Calculated properties

[hybrid DFT (HSE06)] CuInSeS [I212121], (101) surface, ending in S over In, from the bulk band edges: EA = 4.9 eV